DFT results

At the BEEF-vdW level, a neutral Fe vacancy in SrAcFeO4 (I4mm) (35-atom cell, from the pure elements) (remark: doubtful: it includes the strain energy of another functional's geometry) shows a formation energy of 1.76 eV.

At the mBEEF level, the (1 1 0) Al2 Ru3 Ta1 surface (P4/mmm) (4.3 Å thick layer) (remark: doubtful: it includes the strain energy of another functional's geometry) shows a surface energy of 2.68 J/m2.

According to r2SCAN+SOC, the (1 0 1) Ru4 Ta5 W1 surface (P4/mmm) (9.4 Å thick layer) has a density of states within about 0.2 eV of the Fermi level of 0.665 states/eV per atom.

At the r2SCAN+D3(BJ) level, Ba1 Mg1 O8 S2 (R-3) (remark: doubtful: it includes the strain energy of another functional's geometry) shows a formation energy of -2.31 eV/atom.

According to DFT-r2SCAN, Cl1 N2 Sr2 (C2/c) has a volume of 19.9 Å³/atom.

At the HISS level, the (100) surface of MgLaRhSi2 (I-4m2) (6.2 Å film) (remark: doubtful: it includes the strain energy of another functional's geometry) shows a surface energy of 1.59 J/m2.

At the WC level, Sr incorporated on the Sc sublattice (Sr_Sc) in delafossite ScCuO2 (R-3m) (1/7 substitution) shows a net spin moment of the cell of 1.005 μB and a largest spin moment on one atom of 0.122 μB.

According to HSE06+D3, a 2D sheet of Pt1 Se4 Zr1 (C2/m) (layer count 2) has an electron affinity of 4.51 eV.